First-principles data

[rMS-RPBEl] CsKMnF2Cl4 (space group I-4m2) (remark: doubtful: the cell and its end members may not have kept one structure): Cs2MnF2Cl4–K2MnF2Cl4 mixing energy (I4/mmm endmembers as reference) = 8.818 meV/atom